formula & case & theory & remark & base-10 logarithm of the per-site net rate in s⁻¹ at 150 °C, assuming no competing reactions & base-10 logarithm of the per-site net rate in s⁻¹ at 250 °C, assuming no competing reactions & base-10 logarithm of the per-site net rate in s⁻¹ at 350 °C, assuming no competing reactions \\
\hline
bare W(110) slab & reaction Ru(EtCp)2 → C14H17Ru* + H* (by C-H scission; Ru(EtCp)2 = bis(ethylcyclopentadienyl)ruthenium) at a full inhibitor layer of pyridine (bound by pyridine → C5H4N* + ½ H2; 4.7 per nm²), less one molecule per cell,, 1.48 nm² cell, gas at 10 Pa & transition-state theory on rev-vdW-DF2//r2SCAN+rVV10 & not checked against measurements; assumes that the H is carried off; the inhibitors move aside, over an unknown barrier; with estimated vibrations & -2.4 & -2.3 & -2.2 \\